Computed values

Compound, Space group, Theory, net magnetic moment μ [Bohr magnetons per atom]
BSF, P3m1, rev-vdW-DF2, 0.00